Simulation summary

Compound & System & Functional & Remark & Result \\
\hline
SiH2Cl2(ads) → SiHCl2(ads) + H(ads) on C54 TiSi2(111) (Si termination, N(CH3)2 precoverage 3.7 nm⁻²) & in-plane cell area 1.36 nm² & r2SCAN+rVV10//rev-vdW-DF2 & not checked against measurements; an adsorbed state may be short-lived; it may split as it lands; the layer rearranges into a higher form than its reference, and a lower one may exist & ΔE_rxn (species adsorbed separately) -0.48 eV \\
loss of one Cl atom from adsorbed IrCl(CO)2 to the Al/Ir-terminated IrAl(110) surface, leaving Ir(CO)2* and Cl* & - & RPBE//rev-vdW-DF2 & this method puts whole depositions too far uphill & ΔE_rxn (species adsorbed separately) -0.42 eV \\
reaction Rh(Me-amd)(CO)2* + O* → Rh(CO)2* + CH3NC(CH3)(O)NCH3* on Rh(111) & Me-amd: N,N'-dimethylacetamidinate & rev-vdW-DF2 & this method puts whole depositions too far uphill & ΔE_rxn (species adsorbed separately) 0.89 eV \\
Si(100)-(2×1) with two H per dimer, one on each dimer atom & reaction Si-H* + SiMe3(NMe2) → Si-SiMe3* + HNMe2 (SiMe3(NMe2) = (dimethylamino)trimethylsilane), A = 1.18 nm² per cell & HSE06-D3(BJ)//r2SCAN+rVV10 & not checked against measurements & reaction energy with the products still adsorbed, referenced to the separated reactants -0.49 eV; energy of the separated products relative to the separated reactants -0.16 eV; energy cost of desorbing the volatile by-product 0.33 eV \\
CH3NCH2O* dissociation to CH3NCHO* + H* at the (111) surface of copper & - & rev-vdW-DF2 & not checked against measurements & ΔE_rxn (species adsorbed separately) -0.73 eV \\
the reaction MoF* + H* → Mo* + HF* on Mo(321) & - & r2SCAN+rVV10//rev-vdW-DF2 & this method puts whole depositions too far uphill & ΔE_rxn (species adsorbed separately) 2.06 eV \\
bare anatase TiO2(101) surface & etch step *Ti + *OH + HF(g) → *Ti-F + H2O(g) (HF turning OH into H2O; once the site has reacted with 1 HF), surface area of 1.16 nm² per cell & r2SCAN+rVV10 & not checked against measurements; other bonds change too & best-site net reaction energy including product desorption, relative to the separated reactants -0.31 eV \\
methyl-functionalized amorphous SiO2 (model of SiOCH) with 2.8 Si-CH3/nm² and 1.4 OH/nm² & reaction OH* + APTES → C9H22NO3Si* + H2O (APTES = (3-aminopropyl)triethoxysilane), A = 1.45 nm² per cell & ωB97M-V//r2SCAN+rVV10 & not checked against measurements; one patch of a glass that a learned potential made; the slab may have a lower form & reaction energy with the products still adsorbed, referenced to the separated reactants -0.60 eV; energy of the separated products relative to the separated reactants -0.22 eV; energy cost of desorbing the volatile by-product 0.38 eV \\
the reaction CH3NC(CH2)NCH2* + O* → CH3NC(CH2)NCH* + OH* on Ru(10-11) & - & RPBE//rev-vdW-DF2 & not checked against measurements & ΔE_rxn (species adsorbed separately) 0.37 eV \\
reaction RuF4* → RuF3* + F* on Al-terminated RuAl(100) precovered with 11.2 F per nm² & in-plane cell area 1.07 nm² & optB88-vdW//rev-vdW-DF2 & this method puts whole depositions too far uphill; the surface itself rearranges; the layer rearranges into a higher form than its reference, and a lower one may exist & ΔE_rxn (species adsorbed separately) 0.44 eV \\
a-Si3N4 with 4.3 F/nm² and 4.3 NH/nm² & reaction HfCl4 → HfCl3* + Cl* (opening one of the surface's Si-N bonds), A = 1.16 nm² per cell & rev-vdW-DF2//r2SCAN+rVV10 & not checked against measurements; its edge-sharing tetrahedra may be unusually reactive; one patch of a glass that a learned potential made; the slab has a lower form & reaction energy with the products still adsorbed, referenced to the separated reactants -0.31 eV \\
the reaction SiCl2OC(CH3)(CHC(CH3)(O))* → acac* + SiCl2* on Si-terminated CoSi2(111) & acac: acetylacetonate & RPBE//rev-vdW-DF2 & not checked against measurements & ΔE_rxn (species adsorbed separately) -0.04 eV \\
clean (110) surface of tungsten & reaction [C2H6N]* + AlMe2(OiPr) → Me* + [C2H6N]AlMe(OiPr) (AlMe2(OiPr) = isopropoxodimethylaluminium) at a full inhibitor layer of bis(dimethylamino)dimethylsilane (bound by SiMe2(NMe2)2 → SiC4H12N* + C2H6N*; 1.3 per nm²), A = 1.48 nm² per cell & rev-vdW-DF2//r2SCAN+rVV10 & not checked against measurements; the separated products may be too high & energy of the separated products relative to the separated reactants 0.75 eV \\
Cl/Ge(001)-(2×1), Cl-covered everywhere but the reaction site & reaction GeH4(g) → GeH3* + H* (dissociative adsorption) at the two atoms of one dimer (bare Ge and bare Ge), A = 2.56 nm² per surface cell & RPBE//r2SCAN+rVV10 & not checked against measurements; other bonds change too; the product isn't quite the equation's & product energy referenced to the separated reactants 0.59 eV \\
the reaction Mo(CH3NCH2)(N(CH3)2)3* → Mo(N(CH3)2)3* + CH3NCH2* on Si-terminated Mo3Si(110) & - & rev-vdW-DF2 & this method puts whole depositions too far uphill & ΔE_rxn (species adsorbed separately) -1.02 eV \\
the reaction Ti(NH3)Br2* → TiBr2* + NH3* on N/Ti-terminated TiN(100) & - & optB88-vdW//rev-vdW-DF2 & this method puts whole depositions too far uphill & ΔE_rxn (species adsorbed separately) 0.03 eV \\
the reaction CCCCC* → CCC* + C2* on Al/Rh-terminated RhAl(110) & - & r2SCAN+rVV10//rev-vdW-DF2 & not checked against measurements & ΔE_rxn (species adsorbed separately) 0.21 eV \\
HCHO* → CH2* + O* on the Al-terminated Al3Ti(110) surface & - & optB88-vdW//rev-vdW-DF2 & not checked against measurements & ΔE_rxn (species adsorbed separately) -1.83 eV \\
SiF2I(ads) → SiFI(ads) + F(ads) on hexagonal MoSi2(10-11) (Si termination) & - & r2SCAN+rVV10//rev-vdW-DF2 & not checked against measurements; the surface itself rearranges & ΔE_rxn (species adsorbed separately) -0.03 eV \\
H-covered Ge(001)-2×1, with its top layer of Si & reaction H* + H* → H2(g) (recombinative desorption) at the two atoms of one dimer (Si-H and Si-H), 2.56 nm² cell & rev-vdW-DF2//r2SCAN+rVV10 & not checked against measurements & energy change of reaction, final state = separated products 1.84 eV; ΔE_rxn (adsorbed products, before desorption) 1.79 eV; energy needed to release the adsorbed product into the gas phase 0.05 eV \\
amorphous HfO2 with 6.7 OH per nm² & reaction O-H* + Hf(MeCp)2Me(OMe) → O-Hf(MeCp)2Me* + MeOH (Hf(MeCp)2Me(OMe) = methoxo(methyl)bis(methylcyclopentadienyl)hafnium) at a full inhibitor layer of butylphosphonic acid (bound by BuPO3H2 + OH* → PC4H10O3* + H2O; 3.3 per nm²), less one molecule per cell,, 1.19 nm² cell & rev-vdW-DF2//r2SCAN+rVV10 & not checked against measurements; a product has no bond to the surface, and might desorb; one patch of a glass that a learned potential made & reaction energy with the products still adsorbed, referenced to the separated reactants -0.28 eV; energy of the separated products relative to the separated reactants 0.19 eV \\
the reaction SiCl2CH2CHCH2* → CH2CHCH2* + SiCl2* on Si-terminated NiSi2(111) & - & RPBE//rev-vdW-DF2 & not checked against measurements & ΔE_rxn (species adsorbed separately) 0.42 eV \\
Ir(111) surface reaction step Zn(C2H5)(s) + IrCl3(s) → Zn(C2H5)Cl(s) + IrCl2(s), with (s) denoting an adsorbed surface species & - & rev-vdW-DF2 & this method puts whole depositions too far uphill; a bond is so stretched that an adsorbate may be little more than its pieces & ΔE_rxn (species adsorbed separately) -0.07 eV \\
reaction SiOCH(CH2N(CH3)2)(CH3)* → dmap* + Si* on Ni/Si-terminated NiSi(111) & dmap: 1-dimethylamino-2-propoxide & RPBE//rev-vdW-DF2 & not checked against measurements & ΔE_rxn (species adsorbed separately) -0.16 eV \\
surface reaction H2O* + I* → HI* + OH* on the Al-terminated Al3Ta(110) surface & - & r2SCAN+rVV10//rev-vdW-DF2 & not checked against measurements & ΔE_rxn (species adsorbed separately) 0.62 eV \\
reaction Ni(cyclo[C(CHCH3)CHCHCHCH])(EtCp)* → Ni(EtCp)* + cyclo[C(CHCH3)CHCHCHCH]* on Ni(111) & - & optB88-vdW//rev-vdW-DF2 & this method puts whole depositions too far uphill & ΔE_rxn (species adsorbed separately) -0.51 eV \\
carbon-doped oxide (SiCOH) with one CH3 for every three Si (amorphous Si30C10O55H30 model) & reaction Si-CH3 + H2O → Si-OH + CH4 of one molecule with one Si-CH3 bond, at one 1.83 Å bond picked as typical, with the attacked Si bonded to O at 1.61, O at 1.62, O at 1.64 and C at 1.83 Å, and the leaving C to 3 H and 1 Si at angles of 110°, 111° and 112° to the bond & r2SCAN+rVV10 & this method missed its lab check on reaction energies; the glass is a bond-switching model & energy change on reaction (starting from the free gas and the empty glass, by-product lost to the gas phase, negative if energetically favoured) -1.15 eV \\
reaction Zn(iPr-amd)(C2H5)* → Zn(C2H5)* + iPr-amd* on Co(0001) & iPr-amd: N,N'-diisopropylacetamidinate & optB88-vdW//rev-vdW-DF2 & this method puts whole depositions too far uphill & ΔE_rxn (species adsorbed separately) -0.32 eV \\
the reaction SiH2Cl2* → SiHCl2* + H* on Ru/Si-terminated CsCl-type RuSi(110) & - & RPBE//rev-vdW-DF2 & not checked against measurements & ΔE_rxn (species adsorbed separately) -0.04 eV \\